With SCAN, we obtain for the orthorhombic RbKS3(100) surface (Cmc2_1) (11.0 Å thick film) an ionization energy of 4.8 eV.

With PBE+D3, we obtain for a sheet of CdZnCl4 (C2/m) (2 layers) an ionization energy of 7.8 eV.

With r2SCAN+D3(BJ), we obtain for a two-dimensional structure of monoclinic ordered GaTe0.25Se0.75 (Cm) (1 monolayer) (remark: doubtful) an ionization energy of 5.9 eV.

Calculations on the hexagonal CdCaAsCl(11-20) surface (P-6m2) (7.0 Å thick film) with PBE yield an ionization energy of 4.5 eV.

With BLYP, we obtain for the orthorhombic HfPtGe2(100) surface (Pmn2_1) (3.8 Å thick film) an ionization energy of 3.9 eV.

Calculations on the trigonal Na2LiF3(10-10) surface (P-3m1) (5.5 Å thick film) with PBE yield an ionization energy of 7.5 eV.

Calculations on a two-dimensional structure of ordered CdI1.5Cl0.5 with r²SCAN yield an ionization energy of 6.7 eV.

With WC, we obtain for the monoclinic BiS2(001) surface (C2/m) (4.4 Å thick film) an ionization energy of 5.4 eV.

Calculations on a sheet of In2SeS (P3m1) (3 layers) with HSE06@PBE (remark: doubtful) yield an ionization energy of 6.2 eV.

Calculations on a neutral Te vacancy (3-fold site) in a sheet of Sb2SSeTe (20-atom cell) with PBEsol (remark: doubtful) yield an ionization energy of 5.0 eV.

Calculations on the orthorhombic ordered Ge0.5Si0.5O2(010) surface (Cmmm) (12.3 Å thick film) with PBE+D3 yield an ionization energy of 7.7 eV.

Calculations on a two-dimensional structure of monoclinic HfSSe (C2/m) (layer count 3) with PBE+D3(BJ) yield an ionization energy of 5.7 eV.